hexagonal BaSi₂ (P6/mmm, No. 191), +1% uniaxial strain along [11-20] by PBEsol => D(E) averaged from about 0.2 eV below to about 0.2 eV above EF 0.579 states/eV per atom, average Fermi velocity 5.487 10⁵ m/s, strain energy Es 0.220 meV/atom, applied uniaxial stress (σ > 0 for tension) 0.276 GPa
Sr2NbO4 (I4/mmm), at 10 GPa by AM05 => D(E) averaged from about 0.2 eV below to about 0.2 eV above EF 0.373 states/eV per atom
hcp Hf, +1% biaxial strain in the (10-10) plane, other dimensions held by r²SCAN => D(E) averaged from about 0.2 eV below to about 0.2 eV above EF 0.682 states/eV per atom, average Fermi velocity 4.528 10⁵ m/s, direction-averaged Drude plasma frequency 4.205 eV, ⟨ρλ⟩ (orientational average) 14.35 10⁻¹⁶ Ω m², strain energy Es 3.657 meV/atom, average in-plane stress (tensile positive) 2.467 GPa
TaTi3C4 (Cmmm) by HSE06 => D(E) averaged from about 0.2 eV below to about 0.2 eV above EF 0.159 states/eV per atom
tetragonal ScMnAsO (P4/nmm, No. 129) by r²SCAN+rVV10 => D(E) averaged from about 0.2 eV below to about 0.2 eV above EF 0.502 states/eV per atom, spin polarization near the Fermi level 25.19 %, maximum local spin moment 3.362 μ_B
rhombohedral Hf₂ZnGa₃ (R3̄m, No. 166) by rev-vdW-DF2 => D(E) averaged from about 0.2 eV below to about 0.2 eV above EF 0.405 states/eV per atom
tetragonal LaInTe (P4/nmm, No. 129) by PBEsol+D3(BJ) => D(E) averaged from about 0.2 eV below to about 0.2 eV above EF 0.855 states/eV per atom
tetragonal HfPtZnCu (I4̄m2, No. 119) by PBEsol => D(E) averaged from about 0.2 eV below to about 0.2 eV above EF 0.463 states/eV per atom, average Fermi velocity 4.532 10⁵ m/s, G_VRH 22.03 GPa, E_Hill 63.35 GPa, elastic stiffness constant C11 175.8 GPa, elastic stiffness constant C12 174.4 GPa
tetragonal LaCu₂Ge₂ (I4/mmm, No. 139) by r²SCAN+rVV10+SOC => D(E) averaged from about 0.2 eV below to about 0.2 eV above EF 0.274 states/eV per atom
orthorhombic ScIrGa₂ (Cmcm, No. 63), -3% uniaxial strain along [010] by HSE06 => D(E) averaged from about 0.2 eV below to about 0.2 eV above EF 0.425 states/eV per atom, strain energy Es 7.059 meV/atom, applied uniaxial stress (σ > 0 for tension) -4.434 GPa
tetragonal SrCa₃Ga₂ (P4mm, No. 99) by PBEsol (remark: doubtful) => D(E) averaged from about 0.2 eV below to about 0.2 eV above EF 0.743 states/eV per atom
cubic Sc₆SiGeC₂ (Fm3̄m, No. 225), +0.8% biaxial strain in the (001) plane by v2-sregTM => D(E) averaged from about 0.2 eV below to about 0.2 eV above EF 0.478 states/eV per atom